Within r2SCAN meta-GGA, a (001)-oriented Ba2MoO4 surface in I4/mmm, #139 (6.7 Å thin film) (remark: doubtful: the cell, or its vacuum, may be too small for this result) is found to have a work function of 1.41 eV. Within DFT-LDA, a (001)-oriented VB3 surface in C2/m, #12 (5.5 Å thin film) is found to have a work function of 4.72 eV. A (001) slab of Y2GeSb (thickness ≈ 8 Å, indices referred to the ordered cell) was studied in GAM, where its work function equals 3.53 eV. Within HSE06 hybrid DFT, the (100) surface of Ti2TaAl9 in C2/m (6.8 Å film) is found to have a work function of 4.42 eV. Within HSE06 hybrid DFT, a (110)-oriented RuPdGa2 surface in P4/mmm, #123 (10.8 Å thin film) is found to have a work function of 4.78 eV. a (11-20)-oriented Ti6NO2 surface in P-31m, #162 (10.2 Å thin film) was studied in HSE06 hybrid DFT, where its work function equals 3.53 eV. a (10-11)-oriented In2Au2Sn surface in P-3m1, #164 (10.1 Å thin film) was studied in HSE06 hybrid DFT, where its work function equals 4.30 eV. Within PBEsol+SOC, a (100)-oriented GdAu2Si2 surface in I4/mmm, #139 (4.2 Å thin film) is found to have a work function of 4.35 eV.